Computed values

| Compound | Symmetry | Case | Theory | Total magnetic moment per atom [Bohr magnetons per atom] |
|---|---|---|---|---|
| Mn6Cd2CN | P4/mmm | - | DFT (PBE) | 1.82 |
| La₂NiO₆Sn | P2₁/c | alternating spin-up and spin-down (001) planes | PBEsol+U | 0.00 |
| Ba₂HfO₆Ru | Fm3̄m | +0.75% strain applied along the [001] axis | r2SCAN meta-GGA | 0.20 |
| ordered Zr₀.₅Ti₀.₅VO₄ | C222 | -1.5% strain applied along the [100] axis | DFT (PBEsol) | 0.16 |